Simulation summary

Si(110), with one H on each top Si atom, etch step (*Si)(*SiH)SiF2 + HF(g) → (*Si)SiF3 + *SiH2 (HF breaking the Si-Si chain bond; once the site has reacted with 1 HF), 1.25 nm² cell | rev-vdW-DF2//r²SCAN+rVV10 (remark: r2SCAN+rVV10 missed its lab check on barriers) | activation energy from the adsorbed state: 1.19 eV | transition-state energy relative to the separated reactants: 0.94 eV | reverse barrier: 1.52 eV
hydroxylated anatase TiO2(001), OH_t density = 4.7 nm⁻² (t = terminal), reaction O-H* + O-Ti(OiPr)3* → (O)2Ti(OiPr)2* + iPrOH (later ligand exchange; following O-H* + Ti(OiPr)4 → O-Ti(OiPr)3* + iPrOH; the grafted Ti is bonded to one O and one OH of the surface), 1.28 nm² cell | r²SCAN+rVV10 (remark: this method missed its lab check on barriers) | activation barrier: 0.13 eV | reverse barrier from the adsorbed products: 0.04 eV | energetic span δE, max(E_j − E_i) with state j after state i, desorption included: 1.53 eV
Mo(110) + 8.0 F nm⁻² (terrace), etch step *MoOF + *F → MoOF2(g) (the Mo is an adatom, and takes F from the terrace), 1.12 nm² cell | rev-vdW-DF2//r²SCAN+rVV10 (remark: not checked against measurements; a lower path may exist; other bonds change too) | activation barrier: 0.93 eV | reverse barrier from the adsorbed products: 0.44 eV
β-ZrF4(100) + 1 ZrF4 unit, ligand transfer F* + SiCl2(CH3)2 → Cl* + SiFCl(CH3)2, which hands Cl to the added Zr atom (originally bonded to 6 F), 1.54 nm² cell | ωB97M-V//r²SCAN+rVV10 (remark: r2SCAN+rVV10 missed its lab check on barriers) | activation energy from the adsorbed state: 0.64 eV | transition-state energy relative to the separated reactants: -0.02 eV | reverse barrier from the adsorbed products: 0.88 eV | highest overall barrier between any state and a later state, with the desorption step counted: 0.92 eV